First-principles data

formula & system & functional & remark & log10 of the rate constant of crossing the barrier in s⁻¹ (from the adsorbed state, 100 °C) & log10 of the rate constant of crossing the barrier in s⁻¹ (from the adsorbed state, 200 °C) & log10 of the rate constant of crossing the barrier in s⁻¹ (from the adsorbed state, 300 °C) & log10 of the rate constant of crossing the barrier in s⁻¹ (from the adsorbed state, 400 °C) \\
\hline
α-cristobalite SiO$_{2}$(101) slab with 4.9 single Si–OH groups per square nanometer of surface & reaction O-H* + GeCl4 + H2O → O-GeCl3* + HCl + H2O (first ligand exchange), slab area 1.63 nm² per cell & transition-state theory on HSE06-D3(BJ)//r2SCAN+rVV10 & r2SCAN+rVV10 missed its lab check on barriers; a higher saddle may lie on the way; a lower path may exist; the products lie above the transition state & 2.6 & 4.4 & 5.6 & 6.4 \\